Q: What does GAM give for a neutral Sr vacancy in SrAuBi in F-43m (24-atom cell)?
A: The electronic density of states near the Fermi level (within about 0.4 eV) is 0.437 states/eV per atom.

Q: What does HSE give for a neutral Ru-on-Mo antisite in Nb$_2$MoRu in P4/mmm (simulation box of 32 atoms)?
A: The electronic density of states near the Fermi level (within about 0.4 eV) is 0.370 states/eV per atom.